Calculated properties

Within harmonic transition-state theory on r2SCAN+rVV10//rev-vdW-DF2, the reaction CH3CH2CH2C* → CH3CH2CHC* + H* on Al-terminated Ni2Al3(10-11) (remark: the same calculation in rev-vdW-DF2 missed its lab check on barriers) is found to have a lg(k_fwd/s⁻¹) at 200 °C of 2.1, a lg(k_fwd/s⁻¹) at 300 °C of 4.0, a lg(k_fwd/s⁻¹) at 400 °C of 5.4 and a log10 of the backward rate constant in site⁻¹ s⁻¹ at 300 °C and unit coverages of 5.8.
Ti_Hf-F_O in monoclinic HfO2 in P21/c, monoclinic (charge 0, spin 1/2, on the O site with 3 Hf at a mean 2.08 Å, about C1 symmetry, nucleus: Hf with 7 O at 2.04 to 2.25 Å, 3.32 Å from the atom with the most spin) was studied in r2SCAN on HSE06 geometries, where its atomic spin population (Voronoi partitioning) equals 0.001 electrons.
An O atom (bonded to 3 Ga; 3.98 Å from the defect) at interstitial H (charge -1; as a hydroxyl; nearest metals Ga at 2.2 Å, Ga at 2.3 Å, In at 2.7 Å, Ga at 3.3 Å and Ga at 3.6 Å) in amorphous In-Ga mixed oxide with a molar In-to-Ga ratio of 1:5 was studied in r2SCAN (remark: such values missed their lab check; a learned potential made the glass; the structure isn't a minimum in HSE06; it may ionize in a larger cell; metals trap two of the electrons, and in HSE06 such forms are almost never as stable as charge +1), where its ¹⁷O C_Q equals 5.21 MHz and its quadrupolar asymmetry parameter η_Q equals 0.18.
Within r2SCAN + Landauer transport, Ta at the Σ7 (321)[-111] symmetric tilt grain boundary in fcc Rh (substituting for Rh, 1.23 solute atoms per nm²) (remark: this method missed its lab check on pure metals' clean boundaries; may not be converged) is found to have an additional specific resistance due to the solute of 0.031 fΩ m², an ASR (area-specific resistance) of 0.534 fΩ m², an electron reflection coefficient R (mean) of 55.2 % and a conductance per area from the Landauer formula of 1.034 ×10¹⁵ S/m².
Within r2SCAN+rVV10, a loss peak (mostly the O-H stretch of weakly hydrogen-bonded OH bonded to Hf) in the infrared difference spectrum (after less before, reacting groups only, field normal to the surface, 20 cm-1 line width) of the step O-Hf(C5H5)(OH)2* + H2O → O-Hf(OH)3* + CpH (earlier: HfCp(NMe2)3 binds at O-H and loses NMe2 as HNMe2, then H2O replaces the grafted group's NMe2 with OH, releasing HNMe2 (twice)) on α-cristobalite SiO2(101) with 4.9 single silanols per nm² (1.6 nm² cell) (remark: such values missed their lab check in r2SCAN+rVV10; the product may have lower forms) is found to have a harmonic normal-mode frequency of 3707 cm-1.
Within r2SCAN+rVV10//rev-vdW-DF2, the reaction H2O2* → OOH* + H* on Ir(111) precovered with 1.9 (EtCp) per nm² (1.61 nm² cell) (remark: the same calculation in rev-vdW-DF2 missed its lab check on clean surfaces' barriers) is found to have an activation energy (E_a) relative to the adsorbed reactant state of 0.40 eV.
An O atom (of a hydroxyl; neighbours Zn at 1.97 Å (which has 4 O), Zn at 2.07 Å (4 O), In at 2.27 Å (5 O); H at 0.969 Å; 0.97 Å from the defect) at interstitial H (charge +1; as a hydroxyl; nearest metals Zn at 2.4 Å, Zn at 2.5 Å, Zn at 2.7 Å, In at 2.8 Å and Zn at 3.0 Å) in amorphous In-Zn oxide (In:Zn = 1:3) (1 eV broadening, energy scale calibrated to ZnO's measured peak) was studied in LAK with a full core hole on r2SCAN geometries (remark: such values missed their lab check; a learned potential made the glass), where its leading-edge position of the O K-edge XAS at σ_abs = 0.25 Mb equals 533.14 eV, its absorption-weighted mean photon energy ⟨E⟩ at the O K edge from 528 to 548 eV equals 539.24 eV, its O K-edge XAS peak position (1st of 2 peaks) equals 535.8 eV and its O K-edge absorption peak energy (2nd of 2 peaks) equals 538.5 eV.
A surface Ta atom (bonded to H and 10 Ta, and to C and O of the adsorbate; 0.1 Å above the adsorbate-free surface's top heavy atom) beside reacted AlMe2(OiPr) (split into C5H12AlO (on Ta) and H (on Ta)) on bare Ta(110) (coverage 0.81 per nm²) was studied in PBEsol ΔSCF on r2SCAN+rVV10 geometries (remark: its lab check passed, but had no case like this; other products may be lower), where its E_B(Ta 4f7/2) (E_F = 0, calibrated to one experimental line) equals 22.30 eV and its binding energy offset of the tantalum 4f7/2 photoemission peak from the substrate's own peak equals 0.74 eV.
Within HSE06, GaN (wurtzite), Zn content 25% and Ge content 25% of cation sites (stress-free, one quasi-random Ga24Zn12Ge12N48 cell, single domain) (remark: not checked against measurements) is found to have an elastic stiffness C11 of 335 GPa, an elastic stiffness C12 of 125 GPa, an elastic stiffness C13 of 94 GPa, an elastic stiffness C33 of 373 GPa and an elastic stiffness C44 of 91 GPa.
An O atom (bonded to 1 Ti at 2.01 Å and 2 Hf at 2.02 to 2.16 Å; 2.8 Å from the defect's centre; 2.2 Å into the amorphous HfO2 from the electrode's outer plane) at C on O's site (0.4 Å outside the electrode's outer plane) in a stack of metal-insulator-metal stack (amorphous HfO2, Ti3AlC(001) electrodes) was studied in r2SCAN ΔSCF (remark: atoms' shifts narrowly missed their lab check; one small model of the interface; includes a wider rearrangement of the stack; atoms move off their sites; the stack's own moments are left out), where its O 1s chemical shift relative to the same atom in the absence of the defect equals -0.43 eV.
Within HSE06 on r2SCAN geometries, an O atom (bonded to 1 Ga and 3 Zn; 3.01 Å from the defect) at interstitial H (charge -1; as a hydroxyl; nearest metals Zn at 2.2 Å, Ga at 2.5 Å, Zn at 2.5 Å, Zn at 2.7 Å and Ga at 3.0 Å) in amorphous Ga-Zn oxide (Ga:Zn = 1:1) (remark: such values missed their lab check; a learned potential made the glass; metals trap two of the electrons) is found to have a ¹⁷O C_Q of 3.16 MHz.
cubic InAs in F-43m, cubic (under a constant hydrostatic tension of 2 GPa, in tension along [100], other stresses relaxed, stress and strain counted from the hydrostatic state) was studied in PBEsol (remark: not checked against measurements), where its ideal strength in tension (first peak of the true stress vs. strain curve) equals 12.3 GPa and its ε_eng at peak tensile stress equals 32.5 %.
Within HSE06 on r2SCAN geometries, an O atom (bonded to 3 In and 1 Zn at 1.98 to 2.28 Å) in amorphous In-Zn mixed oxide with a molar In-to-Zn ratio of 5:1 (defect-free, quenched sample 5) (remark: such values missed their lab check; a learned potential made the glass) is found to have a ¹⁷O C_Q of 1.67 MHz.
Within HSE06 on r2SCAN geometries, an H atom (neighbours In at 1.87 Å (which has 4 O), In at 2.18 Å (5 O), In at 2.19 Å (5 O); nearest O at 2.37 and 2.47 Å) at an O vacancy with one H 2.3 Å away (charge -1; as H on metal; the missing O was bonded to 3 In; the metals nearest to the vacant site are In at 1.3 Å, In at 2.0 Å, In at 2.5 Å, In at 3.7 Å and In at 3.8 Å) in amorphous In-Ga oxide (In:Ga = 3:1) (remark: such values missed their lab check, which had only other elements; a learned potential made the glass; the structure isn't a minimum in HSE06; it may ionize in a larger cell; metals trap two of the electrons, and in HSE06 such forms are almost never as stable as charge +1) is found to have a ²H C_Q of 0.031 MHz and a quadrupolar asymmetry parameter η_Q of 0.46.
Within HSE06, Zn on Al's site next to a vacancy of N in wurtzite AlN in P63mc (charge -1, spin 1/2, about Cs symmetry, nucleus: Al with 4 N at 1.87 to 1.90 Å, 5.9 Å from the atom with the most spin, mean of 2 alike) (remark: the isotropic part lacks core polarization) is found to have a smallest-magnitude principal component of A(²⁷Al) of 11.6 MHz, an intermediate-magnitude principal component of A(²⁷Al) of 11.8 MHz and a principal ²⁷Al hyperfine coupling of largest magnitude of 15.2 MHz.
Within HSE06, Pd on Ti's site in rutile TiO2 in P42/mnm (net spin 1 μB at charge +1 and 0 μB at charge 0) (remark: the same atoms are lower as another defect; depends on the cell's size; such values missed their lab check) is found to have an effective phonon energy ħΩ in charge state +1, along the +1/0 configuration coordinate of 29 meV, a lattice relaxation energy in charge state 0, starting from the relaxed structure of charge state +1 of 1.03 eV, a Huang–Rhys S of the final charge state 0 after a vertical transition at the geometry of charge state +1 of 29, an effective phonon energy ħΩ in charge state 0, along the +1/0 configuration coordinate of 30 meV and an emission FWHM at 0 K for electron capture in charge state +1 of 0.49 eV.
Within RPBE//rev-vdW-DF2, the reaction MoOBr* → MoBr* + O* on Si-terminated Mo3Si(110) precovered with 8.9 O per nm² (1.35 nm² cell) (remark: the surface itself rearranges; the layer rearranges into a lower form than its reference; the layer has a lower arrangement that the search missed; the layer rearranges into a higher form than its reference, and a lower one may exist) is found to have an E_a,rev (from separately adsorbed products) of 0.87 eV.
Within HSE06, a Rh_Al center in CuAu-I Ga0.5Al0.5As (an ordered alloy) (remark: less sure for a partly filled d or f shell) is found to have a trap level E_t − E_v (+/0) of 0.46 eV, a trap depth E_c − E_t (+/0) of 1.38 eV, a trap level E_t − E_v (0/−) of 0.85 eV and a trap depth E_c − E_t (0/−) of 0.99 eV.
Within ωB97M-V//ωB97X-D3(BJ), the gas-phase abstraction Ir(Me-amd)(CO)2 + NH2 → Ir(CH3NC(CH2)NCH3)(CO)2 + NH3 (Me-amd: N,N'-dimethylacetamidinate) (remark: this method missed its lab check on transition metals' reaction enthalpies) is found to have a Δ_rH(298 K) of -44.2 kJ/mol, a ΔG_rxn (100 °C, 1 bar) of -42.9 kJ/mol, a ΔG_rxn (200 °C, 1 bar) of -43.0 kJ/mol, a ΔG_rxn (300 °C, 1 bar) of -43.3 kJ/mol and a ΔG_rxn (400 °C, 1 bar) of -43.6 kJ/mol.
Si on Hf's site next to a vacancy of Hf in HfSiO4 in I41/amd (in its lowest form at each charge) was studied in HSE06 (remark: not checked against measurements), where its formation energy relative to the unstrained crystal at -1.5% hydrostatic volume strain, charge -2, Fermi energy at the valence band edge equals 155 meV, its formation energy relative to the unstrained crystal at +1.5% hydrostatic volume strain, charge -2, Fermi energy at the valence band edge equals -237 meV, its strain-induced shift in formation energy under -2% in-plane biaxial strain on (001), q = -2, E_F = E_VBM equals -174 meV, its strain-induced shift in formation energy under +2% in-plane biaxial strain on (001), q = -2, E_F = E_VBM equals -358 meV, its formation enthalpy change of the defect in charge state -2 with uniaxial loading along [100] to -1% strain, preferred orientation, Fermi energy at the valence-band edge equals -57 meV and its formation enthalpy change of the defect in charge state -2 with uniaxial loading along [100] to +1% strain, preferred orientation, Fermi energy at the valence-band edge equals -99 meV.
The reaction Si2H5* → SiH(SiH3)* + H* (decomposition of an adsorbed fragment; the group's H moves to a surface Ge atom that is bonded to its site, and its Si atom bonds to a surface Ge atom that is bonded to its site) at neighbouring atoms of two dimers in one row (Ge-Si2H5 and Ge-H) on clean Ge(001)-(2×1) apart from the reaction site (2.56 nm² cell) was studied in RPBE//r2SCAN+rVV10 (remark: r2SCAN+rVV10 missed its lab check on barriers; a state with two lone dangling bonds may have a lower, spin-polarized form), where its highest minimum-to-saddle barrier equals 0.65 eV and its activation energy of the reverse reaction equals 0.38 eV.
diffusion of the pair of substitutional Si and a vacancy on Ta sites along the (11-21) twin boundary in WC-type TaN was studied in r2SCAN (remark: not checked against measurements; not relaxed in its magnetic state), where its E_seg relative to the same defect in bulk TaN (negative = bound) equals -2.80 eV.
Within rev-vdW-DF2, the reaction CH3OH* → CH3* + OH* on Mo(110) precovered with 2.3 acac per nm² (1.75 nm² cell, acac: acetylacetonate) (remark: the layer has a lower arrangement that the search missed; the barrier may be too low, as DFT didn't follow the whole path) is found to have a C-O separation at the saddle point for the dissociating bond of 2.14 Å, a rigid-slab imaginary frequency at the first-order saddle point, given as a positive number of 362 cm-1, a net Bader charge of the adsorbate at the transition state of -0.40 e and a zero-point energy correction to the forward activation energy of -0.17 eV.
Si3H8* → SiH3SiH2SiH2* + H* on Co/Si-terminated CoSi(100) with 1.9 Cp/nm² preadsorbed (1.56 nm² cell) was studied in harmonic transition-state theory on rev-vdW-DF2 (remark: this method missed its lab check on clean surfaces' barriers), where its log10 of the unblocked reaction probability per gas-surface encounter at 300 °C (no blocking by the layer) equals 0.0.
thermal ALD of Co films on the (0001) surface of Co with Co(EtCp)2 as precursor and O3 as coreactant (doses: 10 Pa for 2 s then 100 Pa for 10 s, with 5 s purges) was studied in a mean-field microkinetic model on rev-vdW-DF2 (worse than guessing on published processes) (remark: this model missed its lab check; the growth of metal is probably false, as such processes give oxides; may miss an oxide, with no Hubbard U; the model has no sink for the precursor's carbon, so any that stays limits growth; saturation is unsure, as dense layers rebuild the surface; self-limited growth), where its net growth per cycle (GPC) of Co at 300 °C equals 1.4 atoms/nm² and its net growth per cycle (GPC) of Co at 400 °C equals 1.3 atoms/nm².
Within HSE06, AlN (wurtzite), Sr content 25% and Ge content 25% of cation sites (stress-free, one quasi-random Al24Sr12Ge12N48 cell, single domain) (remark: not checked against measurements) is found to have an elastic stiffness C11 of 237 GPa, an elastic stiffness C12 of 112 GPa, an elastic stiffness C13 of 86 GPa, an elastic stiffness C33 of 249 GPa and an elastic stiffness C44 of 72 GPa.
Within r2SCAN, Au on Si's site next to interstitial Mn in diamond cubic Si in Fd-3m (in its lowest form at each charge) is found to have a trap level E_t − E_v (0/−) of 0.65 eV, a pressure coefficient of the (0/-1) charge transition level with respect to the valence band edge of 3 meV/GPa and a pressure derivative of the (0/-1) level depth below the conduction-band minimum of -21 meV/GPa.
B interstitial migration in tetragonal NbAl3 in I4/mmm, tetragonal (at the highest saddle for diffusion in three dimensions, B next to 3 Al and 1 Nb) was studied in r2SCAN, where its QTAIM atomic charge q(B) equals -2.35 e and its V_Bader(B) equals 17.1 Å^3.
rock salt GaN with Li on 12.5% of the cation sites and P on 12.5% of the cation sites (stress-free, one quasi-random Ga36Li6P6N48 cell) was studied in LDA (remark: the same calculation in r2SCAN+rVV10 missed its lab check), where its energy relative to the wurtzite phase equals 546.1 meV per formula unit.
A Cl atom (bonded to Si; accepting 2 H bonds from O) of intact adsorbed Si2Cl6 on (0001) surface of β-Si3N4 with OH and NH coverages of 6.0 and 6.0 nm⁻² (coverage 0.67 per nm²) was studied in HSE06 ΔSCF on r2SCAN+rVV10 geometries (remark: not checked against measurements; the surface is metastable, as it has a lower form; partly dissociated, with a bond stretched by over 18%; a bond of the surface opens), where its Cl 2p3/2 BE shift (reference: Cl attached to Si in Si2Cl6 vapor) equals -2.74 eV.
Within LAK on r2SCAN geometries, an O atom (bonded to 3 Ga and 1 Zn; 3.26 Å from the defect) at an O vacancy (charge +2; the missing O was bonded to 1 In, 1 Ga and 1 Zn; nearest metals Zn at 1.7 Å, Ga at 1.9 Å, In at 2.3 Å, Ga at 3.5 Å and Ga at 3.8 Å) in non-crystalline In–Ga–Zn oxide with [In]:[Ga]:[Zn] = 2:3:1 (remark: such values missed their lab check; a learned potential made the glass; the sign means little, as η is near 1) is found to have a ¹⁷O C_Q of -3.17 MHz.
Within rev-vdW-DF2, CO adsorbed on the Al/Co-terminated (110) surface of CoAl precovered with Al at 13.2 nm⁻² (0.91 nm² cell) (remark: this method missed its lab check on clean surfaces) is found to have an adsorption energy ΔE_ads (exothermic negative) of -1.37 eV and an adsorption energy difference from the bare surface (positive if weaker) of 0.93 eV.